DFT results

With r2SCAN+rVV10//rev-vdW-DF2, we obtain for H2 adsorbed on Ru(0001) precovered with 6.9 Cl per nm² (1.02 nm² cell) (remark: the same calculation in rev-vdW-DF2 missed its lab check on clean surfaces; it may split as it lands; it binds differently on the clean surface) an E_ads − E_ads(clean surface), positive if weaker of 0.64 eV.